Calculated properties

Q: What does Boltzmann equation in PET-OMat, on a structure that the potential relaxed and DFT didn't give for PtPd2Cu3O6 (#47) (temperature: 300)?
A: The relative weight of the Wigner coherence term in κ_lat at room temperature (BTE with an ML interatomic potential) is 1.03 %, the proportion of heat-carrying phonon scattering due to 4-phonon interactions at room temperature (Peierls-Boltzmann equation, machine-learning force field) is 6.8 %, the Λ50 at room temperature (phonon BTE, MLIP) is 71.3 nm, the 300 K lattice thermal conductivity (LTC) along a from the Peierls–Boltzmann equation using a machine-learned potential is 24.12 W/(m K), the lattice thermal conductivity κb at room temperature from BTE calculations with an ML potential is 35.58 W/(m K) and the lattice thermal conductivity along the c axis at room temperature (BTE, MLIP) is 22.05 W/(m K).

Q: What does Boltzmann equation in PET-MAD, on a structure that the potential relaxed and DFT didn't give for TaMg2Cu3O6 (#12) (temperature: 300)?
A: The relative weight of the Wigner coherence term in κ_lat at room temperature (BTE with an ML interatomic potential) is 5.95 %, the proportion of heat-carrying phonon scattering due to 4-phonon interactions at room temperature (Peierls-Boltzmann equation, machine-learning force field) is 19.2 %, the Λ50 at room temperature (phonon BTE, MLIP) is 13.9 nm, the 300 K lattice thermal conductivity (LTC) along a from the Peierls–Boltzmann equation using a machine-learned potential is 4.44 W/(m K), the lattice thermal conductivity κb at room temperature from BTE calculations with an ML potential is 3.08 W/(m K) and the lattice thermal conductivity along the c axis at room temperature (BTE, MLIP) is 8.27 W/(m K).

Q: What does Boltzmann equation in PET-MAD, on a structure that the potential relaxed and DFT didn't give for BeZnSe2 (#122) (temperature: 300)?
A: The relative weight of the Wigner coherence term in κ_lat at room temperature (BTE with an ML interatomic potential) is 0.88 %, the proportion of heat-carrying phonon scattering due to 4-phonon interactions at room temperature (Peierls-Boltzmann equation, machine-learning force field) is 7.7 %, the Λ50 at room temperature (phonon BTE, MLIP) is 163.6 nm, the 300 K lattice thermal conductivity (LTC) along a from the Peierls–Boltzmann equation using a machine-learned potential is 18.70 W/(m K), the lattice thermal conductivity κb at room temperature from BTE calculations with an ML potential is 18.70 W/(m K) and the lattice thermal conductivity along the c axis at room temperature (BTE, MLIP) is 17.78 W/(m K).

Q: What does Boltzmann equation in PET-MAD, on a structure that the potential relaxed and DFT didn't give for Ba3SrGa4Al2O12Te (Cm) (temperature: 300)?
A: The relative weight of the Wigner coherence term in κ_lat at room temperature (BTE with an ML interatomic potential) is 30.01 %, the proportion of heat-carrying phonon scattering due to 4-phonon interactions at room temperature (Peierls-Boltzmann equation, machine-learning force field) is 13.7 %, the Λ50 at room temperature (phonon BTE, MLIP) is 8.9 nm, the 300 K lattice thermal conductivity (LTC) along a from the Peierls–Boltzmann equation using a machine-learned potential is 1.20 W/(m K), the lattice thermal conductivity κb at room temperature from BTE calculations with an ML potential is 1.00 W/(m K) and the lattice thermal conductivity along the c axis at room temperature (BTE, MLIP) is 1.01 W/(m K).

Task: estimate the Boltzmann equation in PET-MAD, on a structure that the potential relaxed and DFT didn't result for Sn4Ni5Zr4 (#186) (temperature: 300).
Answer: relative weight of the Wigner coherence term in κ_lat at room temperature (BTE with an ML interatomic potential) 26.01 %, proportion of heat-carrying phonon scattering due to 4-phonon interactions at room temperature (Peierls-Boltzmann equation, machine-learning force field) 8.8 %, Λ50 at room temperature (phonon BTE, MLIP) 14.6 nm, 300 K lattice thermal conductivity (LTC) along a from the Peierls–Boltzmann equation using a machine-learned potential 1.50 W/(m K), lattice thermal conductivity κb at room temperature from BTE calculations with an ML potential 1.50 W/(m K) and lattice thermal conductivity along the c axis at room temperature (BTE, MLIP) 1.61 W/(m K)

Q: What does Boltzmann equation in PET-OMat, on a structure that the potential relaxed and DFT didn't give for CuRhO2 (R-3m) (temperature: 300)?
A: The relative weight of the Wigner coherence term in κ_lat at room temperature (BTE with an ML interatomic potential) is 0.38 %, the proportion of heat-carrying phonon scattering due to 4-phonon interactions at room temperature (Peierls-Boltzmann equation, machine-learning force field) is 26.3 %, the Λ50 at room temperature (phonon BTE, MLIP) is 35.3 nm, the 300 K lattice thermal conductivity (LTC) along a from the Peierls–Boltzmann equation using a machine-learned potential is 28.06 W/(m K), the lattice thermal conductivity κb at room temperature from BTE calculations with an ML potential is 28.06 W/(m K) and the lattice thermal conductivity along the c axis at room temperature (BTE, MLIP) is 26.46 W/(m K).

Q: What does Boltzmann equation in PET-MAD, on a structure that the potential relaxed and DFT didn't give for MgBaTe2O6 (#62) (temperature: 300)?
A: The relative weight of the Wigner coherence term in κ_lat at room temperature (BTE with an ML interatomic potential) is 19.00 %, the proportion of heat-carrying phonon scattering due to 4-phonon interactions at room temperature (Peierls-Boltzmann equation, machine-learning force field) is 10.0 %, the Λ50 at room temperature (phonon BTE, MLIP) is 23.5 nm, the 300 K lattice thermal conductivity (LTC) along a from the Peierls–Boltzmann equation using a machine-learned potential is 1.51 W/(m K), the lattice thermal conductivity κb at room temperature from BTE calculations with an ML potential is 2.36 W/(m K) and the lattice thermal conductivity along the c axis at room temperature (BTE, MLIP) is 1.38 W/(m K).

Task: estimate the Boltzmann equation in PET-MAD, on a structure that the potential relaxed and DFT didn't result for CuCdSi3As5 (P1) (temperature: 300).
Answer: relative weight of the Wigner coherence term in κ_lat at room temperature (BTE with an ML interatomic potential) 1.05 %, proportion of heat-carrying phonon scattering due to 4-phonon interactions at room temperature (Peierls-Boltzmann equation, machine-learning force field) 8.3 %, Λ50 at room temperature (phonon BTE, MLIP) 193.3 nm, 300 K lattice thermal conductivity (LTC) along a from the Peierls–Boltzmann equation using a machine-learned potential 7.92 W/(m K), lattice thermal conductivity κb at room temperature from BTE calculations with an ML potential 7.69 W/(m K) and lattice thermal conductivity along the c axis at room temperature (BTE, MLIP) 7.66 W/(m K)

Q: What does Boltzmann equation in PET-MAD, on a structure that the potential relaxed and DFT didn't give for CsKCdSiTe4 (C2/c) (temperature: 300)?
A: The relative weight of the Wigner coherence term in κ_lat at room temperature (BTE with an ML interatomic potential) is 46.24 %, the proportion of heat-carrying phonon scattering due to 4-phonon interactions at room temperature (Peierls-Boltzmann equation, machine-learning force field) is 10.5 %, the Λ50 at room temperature (phonon BTE, MLIP) is 10.5 nm, the 300 K lattice thermal conductivity (LTC) along a from the Peierls–Boltzmann equation using a machine-learned potential is 0.28 W/(m K), the lattice thermal conductivity κb at room temperature from BTE calculations with an ML potential is 0.27 W/(m K) and the lattice thermal conductivity along the c axis at room temperature (BTE, MLIP) is 0.24 W/(m K).

Q: What does Boltzmann equation in PET-MAD, on a structure that the potential relaxed and DFT didn't give for NaCuO2 (Cmcm) (temperature: 300)?
A: The relative weight of the Wigner coherence term in κ_lat at room temperature (BTE with an ML interatomic potential) is 2.00 %, the proportion of heat-carrying phonon scattering due to 4-phonon interactions at room temperature (Peierls-Boltzmann equation, machine-learning force field) is 17.0 %, the Λ50 at room temperature (phonon BTE, MLIP) is 16.8 nm, the 300 K lattice thermal conductivity (LTC) along a from the Peierls–Boltzmann equation using a machine-learned potential is 30.06 W/(m K), the lattice thermal conductivity κb at room temperature from BTE calculations with an ML potential is 3.59 W/(m K) and the lattice thermal conductivity along the c axis at room temperature (BTE, MLIP) is 5.40 W/(m K).

Q: What does Boltzmann equation in PET-MAD, on a structure that the potential relaxed and DFT didn't give for WLaN3 (#161) (temperature: 300)?
A: The relative weight of the Wigner coherence term in κ_lat at room temperature (BTE with an ML interatomic potential) is 4.84 %, the proportion of heat-carrying phonon scattering due to 4-phonon interactions at room temperature (Peierls-Boltzmann equation, machine-learning force field) is 5.4 %, the Λ50 at room temperature (phonon BTE, MLIP) is 35.8 nm, the 300 K lattice thermal conductivity (LTC) along a from the Peierls–Boltzmann equation using a machine-learned potential is 9.72 W/(m K), the lattice thermal conductivity κb at room temperature from BTE calculations with an ML potential is 9.72 W/(m K) and the lattice thermal conductivity along the c axis at room temperature (BTE, MLIP) is 8.39 W/(m K).

Task: estimate the Boltzmann equation in PET-MAD, on a structure that the potential relaxed and DFT didn't result for AlInHgSiAs4 (#82) (temperature: 300, grain: 50).
Answer: relative weight of the Wigner coherence term in κ_lat at room temperature (BTE with an ML interatomic potential) 1.34 %, proportion of heat-carrying phonon scattering due to 4-phonon interactions at room temperature (Peierls-Boltzmann equation, machine-learning force field) 14.1 %, Λ50 at room temperature (phonon BTE, MLIP) 165.6 nm, 300 K lattice thermal conductivity (LTC) along a from the Peierls–Boltzmann equation using a machine-learned potential 6.01 W/(m K), lattice thermal conductivity κb at room temperature from BTE calculations with an ML potential 6.01 W/(m K) and lattice thermal conductivity along the c axis at room temperature (BTE, MLIP) 5.49 W/(m K)

Q: What does Boltzmann equation in PET-MAD, on a structure that the potential relaxed and DFT didn't give for sulvanite-type TaCu3Se4 (temperature: 300)?
A: The relative weight of the Wigner coherence term in κ_lat at room temperature (BTE with an ML interatomic potential) is 1.61 %, the proportion of heat-carrying phonon scattering due to 4-phonon interactions at room temperature (Peierls-Boltzmann equation, machine-learning force field) is 16.9 %, the Λ50 at room temperature (phonon BTE, MLIP) is 179.3 nm, the 300 K lattice thermal conductivity (LTC) along a from the Peierls–Boltzmann equation using a machine-learned potential is 5.77 W/(m K), the lattice thermal conductivity κb at room temperature from BTE calculations with an ML potential is 5.77 W/(m K) and the lattice thermal conductivity along the c axis at room temperature (BTE, MLIP) is 5.77 W/(m K).

Q: What does Boltzmann equation in PET-MAD, on a structure that the potential relaxed and DFT didn't give for ordered Mg0.5Zn0.5Se (#115) (temperature: 300)?
A: The relative weight of the Wigner coherence term in κ_lat at room temperature (BTE with an ML interatomic potential) is 0.28 %, the proportion of heat-carrying phonon scattering due to 4-phonon interactions at room temperature (Peierls-Boltzmann equation, machine-learning force field) is 15.6 %, the Λ50 at room temperature (phonon BTE, MLIP) is 122.5 nm, the 300 K lattice thermal conductivity (LTC) along a from the Peierls–Boltzmann equation using a machine-learned potential is 18.03 W/(m K), the lattice thermal conductivity κb at room temperature from BTE calculations with an ML potential is 18.03 W/(m K) and the lattice thermal conductivity along the c axis at room temperature (BTE, MLIP) is 15.82 W/(m K).

Task: estimate the Boltzmann equation in PET-MAD, on a structure that the potential relaxed and DFT didn't result for Sr4Sb2Te (I-42d) (temperature: 300).
Answer: relative weight of the Wigner coherence term in κ_lat at room temperature (BTE with an ML interatomic potential) 15.84 %, proportion of heat-carrying phonon scattering due to 4-phonon interactions at room temperature (Peierls-Boltzmann equation, machine-learning force field) 10.4 %, Λ50 at room temperature (phonon BTE, MLIP) 10.5 nm, 300 K lattice thermal conductivity (LTC) along a from the Peierls–Boltzmann equation using a machine-learned potential 1.48 W/(m K), lattice thermal conductivity κb at room temperature from BTE calculations with an ML potential 1.48 W/(m K) and lattice thermal conductivity along the c axis at room temperature (BTE, MLIP) 1.64 W/(m K)

Task: estimate the Boltzmann equation in PET-MAD, on a structure that the potential relaxed and DFT didn't result for MgGeN2 (Pna21) (temperature: 300).
Answer: relative weight of the Wigner coherence term in κ_lat at room temperature (BTE with an ML interatomic potential) 0.40 %, proportion of heat-carrying phonon scattering due to 4-phonon interactions at room temperature (Peierls-Boltzmann equation, machine-learning force field) 1.8 %, Λ50 at room temperature (phonon BTE, MLIP) 244.7 nm, 300 K lattice thermal conductivity (LTC) along a from the Peierls–Boltzmann equation using a machine-learned potential 62.00 W/(m K), lattice thermal conductivity κb at room temperature from BTE calculations with an ML potential 60.34 W/(m K) and lattice thermal conductivity along the c axis at room temperature (BTE, MLIP) 68.07 W/(m K)